formula, symmetry, system, method, result
Cd3 Se1 Sn2 Te4, I4mm, keeping the Pb3Sn2SeTe4 lattice, HSE06 hybrid DFT, theoretical band gap 0.00 eV
Au1 In1 Sn2, P4/mmm, -, N12, energy of formation -0.12 eV/atom